Computed values

We ran r2SCAN meta-GGA on Pt3B in No. 191 and found that its net moment is 0.00 μB per atom.

When Pt2BaO6 in No. 162 is calculated with r2SCAN meta-GGA, the net moment is 0.00 μB per atom.